{"compound": "dehydrated amorphous SiO2 with 1.4 free OH groups per nm² and strained, exposed Si atoms", "system": "RuO4 adsorbed, surface cell area 1.45 nm²", "method": "transition-state theory on optB88-vdW//r2SCAN+rVV10", "remark": "not checked against measurements; one patch of a glass that a learned potential made; the slab has a lower form", "Arrhenius parameter Ea of molecular desorption at 250 °C [eV]": 0.70, "log10 k_des (k_des in s⁻¹) for desorption of the intact molecule at 150 °C": 8.4, "log10 k_des (k_des in s⁻¹) for desorption of the intact molecule at 250 °C": 10.0, "log10 k_des (k_des in s⁻¹) for desorption of the intact molecule at 350 °C": 11.1, "log10 k_des (k_des in s⁻¹) for desorption of the intact molecule at 450 °C": 11.8}
{"compound": "clean W(110)", "system": "(cyclopentadienyl)tris(dimethylamido)hafnium adsorbed on a full inhibitor layer of acetylacetone (enol) (bound by Hacac → C5H7O2* + ½ H2; 2.7 per nm²), less one molecule per cell,, surface cell area 1.48 nm²", "method": "transition-state theory on optB88-vdW//r2SCAN+rVV10", "remark": "not checked against measurements; with estimated vibrations", "Arrhenius parameter Ea of molecular desorption at 250 °C [eV]": 1.95, "log10 k_des (k_des in s⁻¹) for desorption of the intact molecule at 150 °C": 0.7, "log10 k_des (k_des in s⁻¹) for desorption of the intact molecule at 250 °C": 5.2, "log10 k_des (k_des in s⁻¹) for desorption of the intact molecule at 350 °C": 8.2}
{"compound": "amorphous Al2O3 with 7.2 OH/nm²", "system": "MoO2Cl2 adsorbed on a full inhibitor layer of butylphosphonic acid (bound by BuPO3H2 + OH* → PC4H10O3* + H2O; 5.4 per nm²), less one molecule per cell,, surface cell area 1.11 nm²", "method": "transition-state theory on r2SCAN+rVV10", "remark": "not checked against measurements; one patch of a glass that a learned potential made; the reference layer relaxed to a lower form; the slab has a lower form; with estimated vibrations", "Arrhenius parameter Ea of molecular desorption at 400 °C [eV]": 1.12, "log10 A (s⁻¹), molecular desorption, 400 °C": 18.4, "log10 k_des (k_des in s⁻¹) for desorption of the intact molecule at 250 °C": 7.6, "log10 k_des (k_des in s⁻¹) for desorption of the intact molecule at 400 °C": 10.0, "log10 k_des (k_des in s⁻¹) for desorption of the intact molecule at 550 °C": 11.5}
{"compound": "amorphous Si3N4 with 4.3 NH2 and 4.3 NH per nm²", "system": "MoCl5 adsorbed on a full inhibitor layer of benzotriazole (bound by benzotriazole + NH2* → C6H4N3* + NH3; 3.4 per nm²), 1.16 nm² cell", "method": "transition-state theory on rev-vdW-DF2//r2SCAN+rVV10", "remark": "not checked against measurements; one patch of a glass that a learned potential made; the slab has a lower form; with estimated vibrations", "Arrhenius parameter Ea of molecular desorption at 400 °C [eV]": 0.50, "log10 k_des (k_des in s⁻¹) for desorption of the intact molecule at 250 °C": 11.7, "log10 k_des (k_des in s⁻¹) for desorption of the intact molecule at 400 °C": 12.8}